Relaxed structures from a DFT study of the reaction SiH(NMe2)3 → SiH(NMe2)2* + NMe2* (dissociative adsorption) on bare monoclinic HfO2(-111)

They can include metastable forms and reference structures, such as a clean host or a free molecule. Learned potentials proposed many of the starting structures, and made any amorphous part.

A slab (C6H19Hf36N3O72Si), relaxed in r2SCAN+rVV10 with the first 36 atoms held:
137
Lattice="11.8704 0 0 -4.9449 11.0328 0 0 0 27.5" pbc="T T F"
O 7.925 3.174 6
O 2.319 6.852 6
O -3.286 10.529 6
O 10.59 0.415 6.448
O 4.985 4.093 6.448
O -0.62 7.771 6.448
O 4.385 0.5 6.553
O -1.22 4.177 6.553
O 5.045 7.855 6.553
O 8.164 0.628 6.949
Hf 9.442 2.306 6.904
O 2.559 4.306 6.949
Hf 3.837 5.984 6.904
O -3.046 7.983 6.949
Hf -1.768 9.662 6.904
O 1.771 1.988 7.136
O 8.036 5.665 7.136
O 2.431 9.343 7.136
Hf 3.791 2.556 7.16
Hf -1.815 6.234 7.16
Hf 4.451 9.911 7.16
Hf 6.25 0.095 7.445
Hf 0.579 0.316 7.425
Hf 0.645 3.773 7.445
Hf 6.844 3.994 7.425
Hf 6.91 7.45 7.445
Hf 1.239 7.671 7.425
O 5.826 2.099 7.943
O 0.221 5.776 7.943
O 6.486 9.454 7.943
O -0.571 2.208 8.154
O 5.695 5.886 8.154
O 0.089 9.564 8.154
O 8.513 3.061 8.492
O 2.908 6.738 8.492
O -2.697 10.416 8.492
O 3.737 2.891 9.124
O -1.869 6.562 9.128
O 4.392 10.255 9.135
O 6.645 0.175 9.502
O 1.024 3.86 9.495
O 7.298 7.528 9.498
O 0.225 0.27 9.738
O 6.496 3.937 9.734
O 0.892 7.623 9.73
Hf 5.495 2.018 10.031
Hf -0.118 5.7 10.027
Hf 6.137 9.388 10.042
O 4.217 0.432 10.197
O -1.393 4.109 10.218
O 4.876 7.781 10.186
Hf -0.29 2.248 10.305
Hf 5.981 5.913 10.265
Hf 0.376 9.597 10.268
Hf 8.541 3.52 10.51
Hf 2.938 7.219 10.494
Hf -2.673 10.897 10.49
O 9.641 1.67 10.588
O 4.039 5.351 10.563
O -1.571 9.027 10.559
Hf 2.768 3.763 10.722
Hf -2.838 7.439 10.727
Hf 8.393 0.068 10.775
O 1.762 1.847 11.039
O 8.038 5.499 11.053
O 2.424 9.197 11.067
O 7.22 1.915 11.284
O 1.609 5.594 11.272
O -3.987 9.281 11.268
O 4.505 2.898 11.618
O -1.076 6.581 11.633
O 5.174 10.211 11.656
O -0.285 2.706 12.318
O 6.014 6.393 12.274
O 0.382 10.043 12.279
O 3.225 7.212 12.59
O -2.374 10.924 12.605
O 8.833 3.555 12.694
O 2.434 3.691 12.816
O -3.181 7.376 12.804
O 8.067 0.016 12.891
Hf 1.398 1.786 13.304
Hf 7.687 5.46 13.321
Hf 2.014 5.685 13.321
Hf 2.069 9.141 13.333
Hf -3.598 9.362 13.314
Hf 7.577 2.011 13.362
O 0.23 0.103 13.606
Hf 4.442 3.215 13.585
O 6.458 3.794 13.617
Hf -1.131 6.955 13.589
O 0.896 7.484 13.637
O 5.643 1.468 13.703
Hf 5.154 10.499 13.709
O 0.108 5.193 13.89
Hf 5.071 7.106 13.865
O 6.383 8.798 13.887
Hf -0.539 10.836 13.852
Hf -1.168 3.568 13.983
O 3.864 5.285 14.238
O -1.743 8.964 14.23
O 9.568 1.564 14.269
O 3.259 1.684 14.326
O -2.319 5.452 14.282
O 3.916 8.938 14.284
O 0.413 2.639 14.77
O 6.605 6.249 14.772
O 1.002 9.995 14.768
H 7.631 1.725 15.394
H 0.096 0.931 15.996
Si 9.062 1.505 16.006
H 7.823 4.017 15.986
N 5.134 10.989 16.123
N 9.793 3.191 16.217
H 7.089 10.217 16.33
C 11.493 0.115 16.537
C 8.691 4.093 16.645
H 9.034 5.125 16.613
H 6.222 1.402 16.65
H 5.106 8.964 16.66
H 3.511 9.74 16.684
C 4.564 9.88 16.914
H -0.146 2.745 16.991
H -0.635 4.429 17.121
C -0.987 3.395 17.2
N 8.141 1.296 17.495
H 11.564 0.296 17.617
C 6.707 1.425 17.627
H 8.364 3.842 17.658
H 4.682 10.051 17.987
H 6.417 2.359 18.136
H 6.299 0.59 18.213
H -1.349 3.246 18.222
H 9.853 1.105 18.706
C 8.772 1.224 18.794
H 8.389 0.378 19.383
H 8.588 2.134 19.388

A slab (C6H19Hf36N3O72Si), relaxed in r2SCAN+rVV10 with the first 36 atoms held:
137
Lattice="11.8704 0 0 -4.9449 11.0328 0 0 0 27.5" pbc="T T F"
O 7.925 3.174 6
O 2.319 6.852 6
O -3.286 10.529 6
O 10.59 0.415 6.448
O 4.985 4.093 6.448
O -0.62 7.771 6.448
O 4.385 0.5 6.553
O -1.22 4.177 6.553
O 5.045 7.855 6.553
O 8.164 0.628 6.949
Hf 9.442 2.306 6.904
O 2.559 4.306 6.949
Hf 3.837 5.984 6.904
O -3.046 7.983 6.949
Hf -1.768 9.662 6.904
O 1.771 1.988 7.136
O 8.036 5.665 7.136
O 2.431 9.343 7.136
Hf 3.791 2.556 7.16
Hf -1.815 6.234 7.16
Hf 4.451 9.911 7.16
Hf 6.25 0.095 7.445
Hf 0.579 0.316 7.425
Hf 0.645 3.773 7.445
Hf 6.844 3.994 7.425
Hf 6.91 7.45 7.445
Hf 1.239 7.671 7.425
O 5.826 2.099 7.943
O 0.221 5.776 7.943
O 6.486 9.454 7.943
O -0.571 2.208 8.154
O 5.695 5.886 8.154
O 0.089 9.564 8.154
O 8.513 3.061 8.492
O 2.908 6.738 8.492
O -2.697 10.416 8.492
O 3.729 2.873 9.127
O -1.873 6.562 9.132
O 4.397 10.244 9.129
O 6.633 0.175 9.502
O 1.025 3.86 9.493
O 7.297 7.529 9.5
O 0.228 0.261 9.731
O 6.493 3.939 9.73
O 0.888 7.624 9.734
Hf 5.496 2.022 10.038
Hf -0.124 5.7 10.031
Hf 6.146 9.38 10.03
O -1.396 4.11 10.213
O 4.882 7.783 10.212
O 4.226 0.425 10.255
Hf -0.284 2.24 10.265
Hf 5.981 5.912 10.275
Hf 0.364 9.597 10.314
Hf 8.53 3.523 10.516
O 4.029 5.357 10.547
Hf 2.934 7.207 10.477
Hf -2.67 10.884 10.5
O 9.649 1.673 10.566
O -1.582 9.019 10.553
Hf 8.376 0.099 10.738
Hf 2.763 3.764 10.727
Hf -2.841 7.423 10.744
O 1.766 1.831 11.04
O 2.438 9.192 11.04
O 8.027 5.502 11.054
O 7.22 1.913 11.287
O 1.612 5.608 11.271
O -3.987 9.27 11.28
O 4.522 2.946 11.606
O -1.076 6.581 11.644
O 5.188 10.249 11.634
O -0.255 2.732 12.265
O 5.988 6.341 12.297
O 0.368 9.919 12.354
O 3.202 7.25 12.604
O -2.37 10.908 12.636
O 8.786 3.542 12.655
O 2.423 3.697 12.807
O -3.187 7.333 12.829
O 3.091 11.016 12.811
Hf 2.125 9.082 13.24
Hf 1.389 1.786 13.32
Hf 1.997 5.683 13.333
Hf -3.599 9.334 13.329
Hf 7.594 1.947 13.416
Hf 7.669 5.421 13.36
O 0.237 0.096 13.629
O 5.591 1.425 13.629
Hf 4.451 3.222 13.573
Hf -1.14 6.892 13.613
Hf 5.139 10.574 13.603
O 6.471 3.745 13.714
O 0.898 7.477 13.742
O 0.086 5.151 13.805
O 6.371 8.809 13.839
Hf -1.196 3.459 13.856
Hf 5.083 7.131 13.883
Hf -0.614 10.865 13.941
O 9.586 1.57 14.14
O 3.854 5.292 14.226
O -1.74 8.922 14.231
O 3.229 1.718 14.269
O -2.335 5.354 14.327
O 3.946 9.019 14.289
O 0.337 2.612 14.762
O 6.596 6.266 14.788
O 1.186 10.053 14.784
H 7.428 0.856 15.187
H 7.912 2.628 15.952
Si 6.497 0.05 16.172
H 1.503 8.183 16.19
N 4.575 0.039 16.283
H -0.412 8.952 16.439
H 2.815 1.159 16.643
H 4.311 2.103 16.674
H 3.191 7.974 16.676
C 3.864 1.147 16.944
C 7.456 2.67 16.948
H -1.919 9.749 16.89
C -0.829 9.823 16.937
H 6.827 3.573 16.982
C 2.231 8.436 16.958
N 2.37 9.868 17.104
N 6.731 1.462 17.233
H 8.288 2.821 17.656
H 4.368 9.652 17.706
H 1.916 7.969 17.902
H 8.605 0.21 18.024
H 3.908 1.047 18.031
H -0.527 9.807 17.99
C 3.452 10.176 18.017
C 6.36 1.417 18.632
H 5.886 0.465 18.876
H 5.67 2.227 18.907
H 3.23 9.856 19.045
H 7.244 1.516 19.281

A slab (C6H19Hf36N3O72Si), relaxed in r2SCAN+rVV10 with the first 36 atoms held:
137
Lattice="11.8704 0 0 -4.9449 11.0328 0 0 0 27.5" pbc="T T F"
O 7.925 3.174 6
O 2.319 6.852 6
O -3.286 10.529 6
O 10.59 0.415 6.448
O 4.985 4.093 6.448
O -0.62 7.771 6.448
O 4.385 0.5 6.553
O -1.22 4.177 6.553
O 5.045 7.855 6.553
O 8.164 0.628 6.949
Hf 9.442 2.306 6.904
O 2.559 4.306 6.949
Hf 3.837 5.984 6.904
O -3.046 7.983 6.949
Hf -1.768 9.662 6.904
O 1.771 1.988 7.136
O 8.036 5.665 7.136
O 2.431 9.343 7.136
Hf 3.791 2.556 7.16
Hf -1.815 6.234 7.16
Hf 4.451 9.911 7.16
Hf 6.25 0.095 7.445
Hf 0.579 0.316 7.425
Hf 0.645 3.773 7.445
Hf 6.844 3.994 7.425
Hf 6.91 7.45 7.445
Hf 1.239 7.671 7.425
O 5.826 2.099 7.943
O 0.221 5.776 7.943
O 6.486 9.454 7.943
O -0.571 2.208 8.154
O 5.695 5.886 8.154
O 0.089 9.564 8.154
O 8.513 3.061 8.492
O 2.908 6.738 8.492
O -2.697 10.416 8.492
O 3.739 2.907 9.129
O -1.865 6.581 9.129
O 4.401 10.245 9.127
O 6.636 0.18 9.491
O 1.037 3.862 9.499
O 7.298 7.54 9.501
O 0.226 0.263 9.732
O 6.49 3.949 9.742
O 0.884 7.62 9.731
Hf 5.478 2.035 10.041
Hf -0.12 5.701 10.028
Hf 6.153 9.379 10.031
O 4.209 0.43 10.168
O -1.39 4.108 10.179
O 4.872 7.789 10.196
Hf -0.28 2.244 10.272
Hf 5.973 5.93 10.311
Hf 0.374 9.604 10.266
Hf 8.542 3.531 10.485
Hf 2.934 7.22 10.494
Hf -2.668 10.899 10.5
O 9.652 1.669 10.573
O 4.039 5.357 10.606
O -1.56 9.028 10.591
Hf 8.374 0.08 10.724
Hf -2.833 7.443 10.736
Hf 2.778 3.747 10.755
O 1.761 1.836 11.038
O 8.046 5.516 11.029
O 2.415 9.197 11.032
O 7.234 1.91 11.25
O 1.617 5.607 11.275
O -3.986 9.276 11.279
O -1.098 6.549 11.644
O 5.182 10.236 11.642
O 4.487 2.848 11.654
O -0.248 2.741 12.278
O 6.045 6.44 12.314
O 0.414 10.145 12.269
O 8.867 3.577 12.604
O 3.221 7.288 12.636
O -2.379 10.928 12.619
O 8.033 0.021 12.803
O 2.409 3.679 12.839
O -3.179 7.358 12.833
Hf 7.707 5.413 13.236
Hf 1.43 1.79 13.342
Hf 7.607 2.002 13.299
O 6.484 3.793 13.306
Hf 1.98 5.692 13.307
Hf 2.055 9.166 13.315
Hf -3.601 9.362 13.329
O 0.221 0.112 13.613
Hf -1.152 6.91 13.612
O 0.857 7.491 13.568
Hf 5.134 10.609 13.601
Hf 4.484 3.269 13.664
O 5.736 1.508 13.917
Hf -1.176 3.474 13.872
O 0.092 5.17 13.883
Hf 4.983 7.216 13.918
O 6.376 8.806 13.909
Hf -0.521 10.863 13.872
O 3.848 5.293 14.125
O 9.483 1.604 14.206
O -1.741 8.965 14.224
O 3.282 1.681 14.313
O -2.348 5.356 14.298
O 3.916 9.104 14.283
O 0.338 2.591 14.772
O 6.544 6.038 14.809
O 0.981 9.952 14.765
H 5.564 4.028 15.475
N 4.768 6.972 16.183
H 8.157 7.011 16.161
H 2.815 7.789 16.167
Si 5.782 5.339 16.302
H 2.897 6.003 16.34
H 4.195 2.857 16.415
H 6.445 8.234 16.488
C 3.361 6.95 16.616
H 4.87 9.024 16.682
C 5.433 8.104 16.864
H -2.589 5.927 16.979
C 8.306 6.425 17.065
N 7.243 5.456 17.241
C 3.922 3.391 17.328
H 2.842 3.611 17.271
N 4.73 4.564 17.513
H 3.273 7.057 17.699
H 8.364 7.112 17.923
H 5.482 7.939 17.945
H 4.058 2.677 18.155
H 8.532 4.128 18.228
H 6.804 3.792 18.439
C 7.543 4.586 18.362
C 4.545 5.114 18.835
H 3.493 5.366 19.042
H 5.143 6.017 18.968
H 7.568 5.133 19.317
H 4.855 4.401 19.615

A slab (C6H19Hf36N3O72Si), relaxed in r2SCAN+rVV10 with the first 36 atoms held:
137
Lattice="11.8704 0 0 -4.9449 11.0328 0 0 0 27.5" pbc="T T F"
O 7.924 3.174 6
O 2.319 6.852 6
O -3.286 10.529 6
O 10.59 0.416 6.448
O 4.985 4.093 6.448
O -0.62 7.771 6.448
O 4.385 0.5 6.553
O -1.22 4.177 6.553
O 5.045 7.855 6.553
O 8.164 0.628 6.949
Hf 9.442 2.306 6.904
O 2.559 4.306 6.949
Hf 3.837 5.984 6.904
O -3.046 7.983 6.949
Hf -1.768 9.662 6.904
O 1.771 1.988 7.136
O 8.036 5.665 7.136
O 2.431 9.343 7.136
Hf 3.79 2.556 7.16
Hf -1.815 6.234 7.16
Hf 4.451 9.911 7.16
Hf 6.25 0.095 7.445
Hf 0.579 0.316 7.425
Hf 0.645 3.773 7.445
Hf 6.844 3.994 7.425
Hf 6.91 7.45 7.445
Hf 1.239 7.671 7.425
O 5.826 2.098 7.943
O 0.221 5.776 7.943
O 6.486 9.454 7.943
O -0.571 2.208 8.154
O 5.695 5.886 8.154
O 0.09 9.564 8.154
O 8.513 3.06 8.492
O 2.908 6.738 8.492
O -2.697 10.416 8.492
O 3.737 2.891 9.124
O -1.869 6.562 9.128
O 4.392 10.254 9.135
O 6.645 0.175 9.502
O 1.024 3.86 9.495
O 7.298 7.528 9.498
O 0.225 0.27 9.738
O 6.496 3.938 9.734
O 0.892 7.623 9.73
Hf 5.495 2.017 10.031
Hf -0.118 5.7 10.028
Hf 6.137 9.387 10.043
O 4.217 0.432 10.198
O -1.393 4.109 10.219
O 4.876 7.781 10.186
Hf -0.289 2.248 10.305
Hf 5.981 5.912 10.265
Hf 0.377 9.597 10.268
Hf 8.541 3.52 10.51
Hf 2.938 7.219 10.495
Hf -2.673 10.897 10.49
O 9.642 1.67 10.588
O 4.039 5.351 10.562
O -1.571 9.027 10.559
Hf 2.768 3.763 10.722
Hf -2.838 7.438 10.727
Hf 8.393 0.068 10.775
O 1.763 1.846 11.039
O 8.038 5.499 11.054
O 2.424 9.197 11.067
O 7.221 1.916 11.283
O 1.609 5.594 11.272
O -3.988 9.28 11.268
O 4.505 2.898 11.617
O -1.076 6.581 11.634
O 5.174 10.211 11.657
O -0.284 2.706 12.319
O 6.014 6.394 12.274
O 0.381 10.042 12.279
O 3.225 7.211 12.59
O -2.373 10.924 12.605
O 8.834 3.554 12.694
O 2.434 3.691 12.817
O -3.181 7.375 12.805
O 8.067 0.016 12.891
Hf 1.398 1.785 13.304
Hf 7.687 5.46 13.322
Hf 2.014 5.685 13.321
Hf 2.069 9.141 13.334
Hf -3.598 9.362 13.315
Hf 7.577 2.011 13.362
O 0.23 0.103 13.607
Hf 4.442 3.215 13.585
O 6.458 3.794 13.616
Hf -1.131 6.955 13.589
O 0.896 7.483 13.638
O 5.643 1.468 13.701
Hf 5.154 10.499 13.71
O 0.107 5.193 13.889
Hf 5.071 7.106 13.865
O 6.383 8.798 13.888
Hf -0.539 10.836 13.852
Hf -1.167 3.567 13.983
O 3.863 5.285 14.238
O -1.743 8.964 14.231
O 9.568 1.563 14.27
O 3.26 1.683 14.326
O -2.32 5.451 14.283
O 3.915 8.938 14.284
O 0.413 2.639 14.77
O 6.604 6.249 14.772
O 1.002 9.996 14.768
H 7.631 1.735 15.391
H 0.093 0.931 15.998
Si 9.061 1.506 16.006
H 7.825 4.019 15.994
N 5.131 10.99 16.125
N 9.795 3.189 16.22
H 7.086 10.217 16.332
C 11.49 0.115 16.54
H 6.219 1.429 16.64
H 9.04 5.125 16.619
C 8.694 4.093 16.651
H 5.1 8.963 16.655
H 3.508 9.742 16.685
C 4.561 9.879 16.914
H -0.14 2.749 16.983
H -0.645 4.425 17.143
C -0.987 3.387 17.205
N 8.133 1.295 17.49
H 11.561 0.297 17.619
C 6.7 1.434 17.618
H 8.37 3.842 17.665
H 4.682 10.044 17.987
H 6.416 2.364 18.138
H 6.281 0.596 18.191
H -1.345 3.217 18.225
H 9.838 1.085 18.708
C 8.758 1.211 18.792
H 8.365 0.365 19.374
H 8.578 2.12 19.389

A slab (C6H19Hf36N3O72Si), relaxed in r2SCAN+rVV10 with the first 36 atoms held:
137
Lattice="11.8704 0 0 -4.9449 11.0328 0 0 0 27.5" pbc="T T F"
O 7.925 3.174 6
O 2.319 6.852 6
O -3.286 10.529 6
O 10.59 0.415 6.448
O 4.985 4.093 6.448
O -0.62 7.771 6.448
O 4.385 0.5 6.553
O -1.22 4.177 6.553
O 5.045 7.855 6.553
O 8.164 0.628 6.949
Hf 9.442 2.306 6.904
O 2.559 4.306 6.949
Hf 3.837 5.984 6.904
O -3.046 7.983 6.949
Hf -1.768 9.662 6.904
O 1.771 1.988 7.136
O 8.036 5.665 7.136
O 2.431 9.343 7.136
Hf 3.791 2.556 7.16
Hf -1.815 6.234 7.16
Hf 4.451 9.911 7.16
Hf 6.25 0.095 7.445
Hf 0.579 0.316 7.425
Hf 0.645 3.773 7.445
Hf 6.844 3.994 7.425
Hf 6.91 7.45 7.445
Hf 1.239 7.671 7.425
O 5.826 2.099 7.943
O 0.221 5.776 7.943
O 6.486 9.454 7.943
O -0.571 2.208 8.154
O 5.695 5.886 8.154
O 0.089 9.564 8.154
O 8.513 3.061 8.492
O 2.908 6.738 8.492
O -2.697 10.416 8.492
O 3.745 2.877 9.129
O -1.863 6.596 9.128
O 4.384 10.261 9.135
O 6.645 0.176 9.512
O 1.032 3.858 9.49
O 7.301 7.535 9.504
O 0.225 0.268 9.726
O 6.493 3.932 9.742
O 0.894 7.638 9.737
Hf 5.512 2.009 10.033
Hf -0.133 5.715 10.04
Hf 6.109 9.398 10.071
O 4.213 0.435 10.207
O -1.4 4.118 10.165
O 4.87 7.769 10.172
Hf -0.287 2.247 10.259
Hf 5.992 5.923 10.263
Hf 0.374 9.619 10.302
Hf 8.54 3.542 10.496
Hf 2.941 7.197 10.467
Hf -2.678 10.899 10.476
O 9.65 1.69 10.593
O 4.043 5.338 10.565
O -1.563 9.044 10.6
Hf 2.77 3.749 10.716
Hf 8.445 0.066 10.814
Hf -2.824 7.43 10.752
O 1.748 1.843 11.03
O 8.031 5.525 11.03
O 2.43 9.186 11.07
O 1.618 5.593 11.248
O 7.229 1.9 11.308
O -3.98 9.287 11.27
O 4.521 2.864 11.649
O -1.099 6.55 11.655
O 5.147 10.202 11.663
O -0.258 2.794 12.256
O 6.013 6.392 12.274
O 0.431 10.108 12.34
O 8.796 3.61 12.607
O 3.236 7.231 12.573
O -2.375 10.979 12.616
O 2.426 3.7 12.798
O -3.186 7.36 12.854
O 3.086 11.024 12.956
Hf 2.171 9.06 13.202
Hf 1.355 1.82 13.307
Hf 7.592 2.014 13.344
Hf 7.685 5.465 13.33
Hf 1.988 5.677 13.288
Hf -3.661 9.382 13.29
O 0.208 0.138 13.549
O 0.892 7.49 13.488
Hf 4.455 3.259 13.599
O 6.463 3.789 13.629
Hf -1.137 6.938 13.684
Hf -1.223 3.515 13.84
Hf -0.672 10.93 13.833
O 5.684 1.446 13.947
O 0.106 5.186 13.868
Hf 5.088 7.142 13.865
O 6.366 8.815 13.879
Hf 5.118 10.607 13.993
O -1.743 9.011 14.139
O 9.445 1.743 14.234
O 3.852 5.28 14.22
O 3.226 1.748 14.291
O -2.338 5.362 14.343
O 3.877 8.901 14.316
O 0.301 2.631 14.757
O 6.598 6.255 14.778
O 0.956 9.728 14.886
N -0.522 7.5 16.026
H 1.508 6.869 16.083
Si 0.071 9.199 16.128
H -2.987 9.784 16.108
N 5.336 10.634 16.053
N -1.035 10.604 16.216
H 10.5 1.671 16.335
H -2.614 7.715 16.349
H 5.339 8.531 16.287
H 2.033 0.499 16.41
H 0.314 5.587 16.366
C 0.555 6.631 16.567
C -2.445 10.569 16.633
H 5.632 0.732 16.665
H 4.088 1.597 16.746
C -1.747 7.265 16.831
C 10.481 0.752 16.91
H -1.928 6.192 16.893
C 5.402 9.446 16.875
C 4.589 0.654 16.971
H 0.844 9.191 17.398
H 6.351 9.397 17.438
H 11.438 0.685 17.455
H 0.685 6.777 17.645
H 4.591 9.42 17.621
H 9.688 0.823 17.674
H -2.541 10.381 17.709
H -1.652 7.663 17.85
H 4.544 0.47 18.049

A slab (C6H19Hf36N3O72Si), relaxed in r2SCAN+rVV10 with the first 36 atoms held:
137
Lattice="11.8704 0 0 -4.9449 11.0328 0 0 0 27.5" pbc="T T F"
O 7.925 3.174 6
O 2.319 6.852 6
O -3.286 10.529 6
O 10.59 0.415 6.448
O 4.985 4.093 6.448
O -0.62 7.771 6.448
O 4.385 0.5 6.553
O -1.22 4.177 6.553
O 5.045 7.855 6.553
O 8.164 0.628 6.949
Hf 9.442 2.306 6.904
O 2.559 4.306 6.949
Hf 3.837 5.984 6.904
O -3.046 7.983 6.949
Hf -1.768 9.662 6.904
O 1.771 1.988 7.136
O 8.036 5.665 7.136
O 2.431 9.343 7.136
Hf 3.791 2.556 7.16
Hf -1.815 6.234 7.16
Hf 4.451 9.911 7.16
Hf 6.25 0.095 7.445
Hf 0.579 0.316 7.425
Hf 0.645 3.773 7.445
Hf 6.844 3.994 7.425
Hf 6.91 7.45 7.445
Hf 1.239 7.671 7.425
O 5.826 2.099 7.943
O 0.221 5.776 7.943
O 6.486 9.454 7.943
O -0.571 2.208 8.154
O 5.695 5.886 8.154
O 0.089 9.564 8.154
O 8.513 3.061 8.492
O 2.908 6.738 8.492
O -2.697 10.416 8.492
O 3.739 2.869 9.132
O -1.865 6.585 9.126
O 4.384 10.257 9.135
O 6.642 0.176 9.513
O 1.034 3.855 9.491
O 7.294 7.537 9.502
O 0.228 0.268 9.728
O 6.491 3.932 9.74
O 0.892 7.633 9.738
Hf 5.509 2.009 10.033
Hf -0.122 5.706 10.024
Hf 6.109 9.401 10.075
O 4.217 0.43 10.231
O -1.394 4.12 10.18
O 4.87 7.769 10.189
Hf -0.287 2.242 10.264
Hf 5.985 5.918 10.263
Hf 0.372 9.618 10.306
Hf 8.538 3.542 10.495
Hf 2.938 7.193 10.468
Hf -2.678 10.888 10.491
O 9.648 1.692 10.581
O 4.034 5.336 10.555
O -1.567 9.033 10.58
Hf 2.769 3.747 10.727
Hf -2.846 7.441 10.73
Hf 8.444 0.071 10.81
O 1.752 1.832 11.049
O 8.032 5.527 11.022
O 2.429 9.186 11.064
O 7.23 1.905 11.305
O 1.606 5.591 11.263
O -3.984 9.288 11.281
O 4.526 2.879 11.643
O -1.088 6.57 11.635
O 5.157 10.218 11.66
O -0.275 2.755 12.265
O 6.002 6.362 12.276
O 0.401 10.045 12.359
O 8.795 3.609 12.606
O 3.207 7.215 12.573
O -2.367 10.925 12.633
O 2.424 3.697 12.806
O -3.179 7.36 12.826
O 3.091 11.028 12.937
Hf 2.171 9.056 13.195
Hf 1.358 1.797 13.315
Hf 7.6 2.011 13.349
Hf 7.678 5.456 13.329
Hf 1.992 5.672 13.315
Hf -3.64 9.359 13.326
O 0.228 0.117 13.645
Hf 4.456 3.24 13.597
O 6.467 3.78 13.644
Hf -1.141 6.918 13.592
O 0.891 7.498 13.642
O 0.089 5.191 13.843
O 6.366 8.789 13.836
O 5.679 1.444 13.921
Hf -1.223 3.506 13.851
Hf 5.092 7.13 13.868
Hf -0.652 10.885 13.898
Hf 5.115 10.585 13.981
O 9.45 1.748 14.246
O 3.852 5.27 14.228
O -1.726 8.965 14.229
O 3.228 1.714 14.256
O -2.334 5.384 14.32
O 3.889 8.896 14.281
O 0.328 2.661 14.749
O 6.6 6.251 14.776
O 1.13 9.892 14.841
N 5.258 10.519 16.043
H 11.061 1.411 16.175
H 0.847 7.674 16.19
N 4.394 0.03 16.357
Si 1.14 10.436 16.361
H 4.966 2.061 16.481
H 4.416 8.64 16.483
H -1.421 9.15 16.632
H 6.958 0.562 16.654
C 10.901 0.523 16.779
H 3.242 1.753 16.763
H -2.534 10.507 16.832
C 4.25 1.378 16.939
C 5.155 9.342 16.877
H 6.119 8.812 16.978
C -1.514 10.16 17.023
H 0.027 0.179 17.115
C 1.171 7.809 17.224
H 2.062 7.185 17.382
N 1.479 9.204 17.47
H 10.345 0.806 17.687
H 0.382 7.439 17.892
H 4.837 9.614 17.895
H 4.44 1.357 18.02
H -1.353 10.148 18.107
C 1.965 9.471 18.809
H 2.281 10.512 18.899
H 2.83 8.839 19.037
H 1.196 9.277 19.569

A slab (C6H19Hf36N3O72Si), relaxed in r2SCAN+rVV10 with the first 36 atoms held:
137
Lattice="11.8704 0 0 -4.9449 11.0328 0 0 0 27.5" pbc="T T F"
O 7.924 3.174 6
O 2.319 6.852 6
O -3.286 10.529 6
O 10.59 0.416 6.448
O 4.985 4.093 6.448
O -0.62 7.771 6.448
O 4.385 0.5 6.553
O -1.22 4.177 6.553
O 5.045 7.855 6.553
O 8.164 0.628 6.949
Hf 9.442 2.306 6.904
O 2.559 4.306 6.949
Hf 3.837 5.984 6.904
O -3.046 7.983 6.949
Hf -1.768 9.662 6.904
O 1.771 1.988 7.136
O 8.036 5.665 7.136
O 2.431 9.343 7.136
Hf 3.79 2.556 7.16
Hf -1.815 6.234 7.16
Hf 4.451 9.911 7.16
Hf 6.25 0.095 7.445
Hf 0.579 0.316 7.425
Hf 0.645 3.773 7.445
Hf 6.844 3.994 7.425
Hf 6.91 7.45 7.445
Hf 1.239 7.671 7.425
O 5.826 2.098 7.943
O 0.221 5.776 7.943
O 6.486 9.454 7.943
O -0.571 2.208 8.154
O 5.695 5.886 8.154
O 0.09 9.564 8.154
O 8.513 3.06 8.492
O 2.908 6.738 8.492
O -2.697 10.416 8.492
O 3.739 2.868 9.132
O -1.864 6.586 9.127
O 4.382 10.254 9.136
O 6.642 0.175 9.514
O 1.033 3.855 9.491
O 7.295 7.537 9.502
O 0.228 0.268 9.728
O 6.491 3.931 9.74
O 0.893 7.634 9.737
Hf 5.511 2.008 10.033
Hf -0.122 5.707 10.025
Hf 6.108 9.402 10.076
O 4.217 0.431 10.233
O -1.392 4.119 10.186
O 4.871 7.768 10.191
Hf -0.287 2.241 10.265
Hf 5.987 5.918 10.263
Hf 0.373 9.617 10.306
Hf 8.539 3.541 10.495
Hf 2.938 7.194 10.469
Hf -2.677 10.889 10.489
O 9.647 1.691 10.579
O 4.034 5.337 10.555
O -1.568 9.035 10.579
Hf 2.769 3.746 10.725
Hf -2.845 7.44 10.733
Hf 8.445 0.067 10.814
O 1.752 1.833 11.048
O 8.033 5.526 11.022
O 2.428 9.186 11.069
O 7.231 1.902 11.304
O 1.608 5.591 11.26
O -3.984 9.289 11.282
O 4.526 2.881 11.642
O -1.087 6.571 11.638
O 5.158 10.218 11.661
O -0.279 2.738 12.27
O 6.001 6.355 12.277
O 0.401 10.044 12.357
O 8.792 3.609 12.604
O 3.207 7.218 12.574
O -2.375 10.937 12.635
O 2.424 3.693 12.805
O -3.181 7.356 12.829
O 3.091 11.023 12.945
Hf 2.163 9.056 13.206
Hf 1.357 1.798 13.32
Hf 7.598 2.01 13.346
Hf 7.679 5.456 13.332
Hf 1.992 5.671 13.31
Hf -3.646 9.361 13.323
Hf 4.456 3.24 13.595
Hf -1.135 6.911 13.599
O 0.894 7.489 13.649
O 0.227 0.115 13.673
O 6.468 3.78 13.654
O 0.088 5.179 13.821
O 6.361 8.786 13.833
O 5.674 1.443 13.896
Hf -1.23 3.499 13.852
Hf 5.089 7.126 13.867
Hf -0.655 10.894 13.891
Hf 5.112 10.578 14.001
O 9.446 1.754 14.249
O 3.851 5.27 14.227
O -1.736 8.97 14.217
O 3.227 1.722 14.276
O -2.333 5.378 14.326
O 3.884 8.888 14.292
O 0.328 2.664 14.755
O 6.601 6.254 14.778
O 1.091 9.883 14.849
H 11.198 1.339 16.133
H -1.2 7.772 16.103
N 5.194 10.542 16.061
H 0.039 6.483 16.266
N -0.696 10.911 16.337
Si 0.757 9.852 16.434
H 5.475 1.609 16.464
H 4.229 8.729 16.509
H -2.252 9.487 16.548
H 2.188 0.148 16.659
H 3.736 1.895 16.671
C 10.825 0.558 16.792
C -0.45 7.333 16.766
C 4.558 1.216 16.901
C -1.973 10.466 16.927
C 4.885 9.465 16.973
N 0.509 8.341 17.174
H 1.792 10.527 17.242
H 11.69 0.152 17.345
H 5.795 8.948 17.325
H 10.164 1.02 17.543
H -0.989 6.93 17.631
H 2.028 6.971 17.724
H 4.376 9.847 17.873
H 4.682 1.158 17.988
H -1.911 10.422 18.02
C 1.468 7.82 18.139
H 2.184 8.589 18.423
H 0.955 7.474 19.043
